## near-interface Ge DB (three O back bonds) in nitrided GeO$_{2}$ on Ge(001), 5.1 Å into the amorphous GeO2 from interface 1, total charge 0, reaction: Ge• + H2O → Ge-OH + H
r²SCAN+rVV10 results
remark: one path at one site in one model; the released atom ends up bonded, not free; not checked against measurements
forward activation energy: 1.60 eV
backward barrier: 1.49 eV
reaction energy, ΔE: 0.11 eV

## normal Si-O bond in the near-interface region of the SiO$_{2}$/Si(001) stack, 0.7 Å into the amorphous SiO2 from interface 1, total charge 0, reaction: among the atoms of Si-O + HF, a step that breaks F-H and forms Si-F and O-H
HSE06 hybrid DFT results
remark: one path at one site in one model; a more direct path may be much lower; the reactants have a lower arrangement; not checked against measurements
forward activation energy: 0.93 eV

## V_O near the a-HfO$_{2}$/a-SiO$_{2}$ interface, model 2, 1.0 Å into the amorphous HfO2 from interface 1, total charge +2, reaction: H in the O vacancy + H on a nearby anion → the vacancy + H2
r2SCAN meta-GGA results
remark: one path at one site in one model; the reactants have a lower arrangement; not checked against measurements
forward activation energy: 0.63 eV
reaction energy, ΔE: 0.51 eV

## As• defect bonded to one each of Al, Ga and In near the Al$_{2}$O$_{3}$/In$_{0.5}$Ga$_{0.5}$As(001) (As-terminated) interface, 1.0 Å into the In0.5Ga0.5As from interface 2, the lower As-terminated (001) face of In0.5Ga0.5As against Al2O3, total charge 0, reaction: As-H + NH3 → As-NH2 + H2
RPBE results
remark: one path at one site in one model; not checked against measurements
forward activation energy: 2.06 eV
backward barrier: 1.04 eV
reaction energy, ΔE: 1.02 eV